When a 6-layer WSe2 film with layer sequence AbA CaC AbA BcB CaC AbA (stacking sequence read from the bottom up, capital letters denote anions) is calculated with r2SCAN+rVV10 (remark: not checked against measurements), the mean electrostatic potential at layer 5's atoms minus layer 4's (from the bottom) is -49.1 mV, the electron transfer upward from layer 4 to layer 5 is 1.45 ×10¹² cm⁻², the mean electrostatic potential at layer 6's atoms minus layer 5's (from the bottom) is -54.6 mV and the electron transfer upward from layer 5 to layer 6 is 1.49 ×10¹² cm⁻².